DFT (r2SCAN) run on Ni₃N (nickel nitride) [P6₃22], [11-20] axis strained uniaxially by -2% finished: DOS near EF (about ±0.2 eV) = 0.563 states/eV per atom, strain energy = 2.446 meV per atom, uniaxial stress σ (positive in tension) = -3.965 GPa
AM05 run on InGa2BSb4 [R3m] finished: DOS near EF (about ±0.2 eV) = 0.064 states/eV per atom
DFT-PBEsol run on Hf₆HgBi₂ [P-62m], at the lattice parameters of Hf₆ZnBi₂ finished: DOS near EF (about ±0.2 eV) = 0.523 states/eV per atom
DFT-PBEsol run on Ir₄Rh₅Ni [P4/mmm], [001] axis strained uniaxially by -1.5% finished: DOS near EF (about ±0.2 eV) = 1.222 states/eV per atom, strain energy = 3.238 meV per atom, uniaxial stress σ (positive in tension) = -5.086 GPa
hybrid DFT (HSE06) run on Cu3AsTe4 [I-42m], +4.5% shear strain between [110] and [001] finished: DOS near EF (about ±0.2 eV) = 0.141 states/eV per atom
MS2 run on Nb₆Cr₂Sn [Imm2], (001) plane strained biaxially by +3% finished: DOS near EF (about ±0.2 eV) = 1.066 states/eV per atom
PBEsol+SOC run on YRu₂Hg₃ [P6/mmm], at the lattice parameters of YRu₂Zn₃ finished: DOS near EF (about ±0.2 eV) = 1.028 states/eV per atom, largest local spin magnetic moment μ_spin = 0.357 μB, maximum absolute site-resolved orbital moment m_orb = 0.040 μB
DFT-PBEsol run on Ta4NbMo5 [P4/mmm] finished: DOS near EF (about ±0.2 eV) = 0.637 states/eV per atom
DFT (r2SCAN) run on FePt3Ni2 [Cmmm] finished: DOS near EF (about ±0.2 eV) = 0.625 states/eV per atom, spin polarization ratio near the Fermi energy = -51.08 %, shear modulus (VRH average) = 103.0 GPa, VRH Young's modulus = 269.0 GPa, largest local spin magnetic moment μ_spin = 3.469 μB, ν (Hill average) = 0.306
rVV10 run on Zr₂TaS₅Te [Cm] (remark: doubtful) finished: DOS near EF (about ±0.2 eV) = 0.466 states/eV per atom
DFT-PBEsol run on LaNi₂Al₅ [Immm] finished: DOS near EF (about ±0.2 eV) = 0.344 states/eV per atom
DFT (r2SCAN) run on CoNi2Si4 [R-3m], on the lattice of CoNi2Ge4 finished: DOS near EF (about ±0.2 eV) = 0.427 states/eV per atom
r²SCAN+D3(BJ) run on ordered Mg₀.₅Zn₀.₅CuO₂ [Pmm2] finished: DOS near EF (about ±0.2 eV) = 0.283 states/eV per atom
WC run on Ca2MgNi4Al3 [P-4m2], -0.8% uniaxial strain along [001] (remark: doubtful) finished: DOS near EF (about ±0.2 eV) = 0.562 states/eV per atom
DFT (LDA) run on Sn₂Te₃ [R-3m], (0001) plane strained biaxially by +3.6% finished: DOS near EF (about ±0.2 eV) = 0.538 states/eV per atom, average in-plane stress (tensile positive) = 1.077 GPa
hybrid DFT (HSE06) run on Ta3Mo5 [Imm2], at 4 GPa finished: DOS near EF (about ±0.2 eV) = 0.398 states/eV per atom
mTASK run on CoSe₂ (cobalt diselenide) [C2/m], pressurized to 3 GPa finished: DOS near EF (about ±0.2 eV) = 0.259 states/eV per atom
DFT-PBEsol run on Ag₅Si₂ [P-1] finished: DOS near EF (about ±0.2 eV) = 0.306 states/eV per atom
DFT-PBEsol run on NbS (niobium monosulfide) [P-6m2], (0001) plane strained biaxially by +2.25% finished: DOS near EF (about ±0.2 eV) = 0.633 states/eV per atom, average electron speed at the Fermi level = 5.474 10⁵ m/s, strain energy = 14.81 meV per atom, average in-plane stress (tensile positive) = 6.740 GPa
DFT-PBEsol run on TaNbVN₃ [P3m1] finished: DOS near EF (about ±0.2 eV) = 0.128 states/eV per atom
mBEEF run on Co₄Pd₄Ni [I4/mmm] finished: DOS near EF (about ±0.2 eV) = 0.770 states/eV per atom, spin polarization ratio near the Fermi energy = -66.67 %, largest local spin magnetic moment μ_spin = 2.046 μB
DFT (r2SCAN) run on LaPd [Pnma] finished: DOS near EF (about ±0.2 eV) = 0.678 states/eV per atom
vdW-DF2 run on HfNi₂Si₂ [I4/mmm], [100] axis strained uniaxially by -1.5% finished: DOS near EF (about ±0.2 eV) = 0.549 states/eV per atom, strain energy = 1.482 meV per atom, uniaxial stress σ (positive in tension) = -2.054 GPa
DFT (r2SCAN) run on YPdAu₄ [F-43m] finished: DOS near EF (about ±0.2 eV) = 0.531 states/eV per atom, ΔE relative to R3m = 61.53 meV per atom
DFT-PBEsol run on Sr₂Zr₂N₅ [P4/mmm] finished: DOS near EF (about ±0.2 eV) = 0.555 states/eV per atom, shear modulus (VRH average) = 38.93 GPa, VRH Young's modulus = 105.2 GPa, elastic stiffness coefficient c11 = 190.1 GPa, elastic stiffness coefficient c12 = 95.26 GPa, elastic stiffness coefficient c13 = 85.10 GPa
hybrid DFT (HSE06) run on Rh₃ReAs₄ [Pm], (001) plane strained biaxially by -1% finished: DOS near EF (about ±0.2 eV) = 0.395 states/eV per atom, strain energy = 2.770 meV per atom, average in-plane stress (tensile positive) = -2.965 GPa
DFT-PBEsol run on Ge₃Pb₅ [Fmm2] finished: DOS near EF (about ±0.2 eV) = 0.249 states/eV per atom
DFT (r2SCAN) run on Mg₃Pd₄Ga₂ [P-3m1], (0001) plane strained biaxially by -2.4% finished: DOS near EF (about ±0.2 eV) = 0.342 states/eV per atom, average in-plane stress (tensile positive) = -6.436 GPa
DFT (LDA) run on TiMoRu2 [P4/mmm], +0.8% biaxial strain in the (100) plane (remark: doubtful: the average over energy may be far from the value at the Fermi level itself, and can even change the other way) finished: DOS near EF (about ±0.2 eV) = 0.785 states/eV per atom
DFT (r2SCAN) run on Sc₄Y₃Te [Cmmm] finished: DOS near EF (about ±0.2 eV) = 1.389 states/eV per atom
DFT (r2SCAN) run on Y₃PdNiCuIn₃ [P-6] finished: DOS near EF (about ±0.2 eV) = 0.681 states/eV per atom
hybrid DFT (HSE06) run on SrAu₄As₄ [I4/m] finished: DOS near EF (about ±0.2 eV) = 0.186 states/eV per atom